Computed values

Crystal, Symmetry, Theory, Ground-state direct-exciton binding energy [eV], EX (lowest bright state) [eV], Index of refraction at 589 nm (excitons included)
CdKFCl2, "P2_1/m, No. 11", HSE06+BSE, 1.204, 4.582, 1.749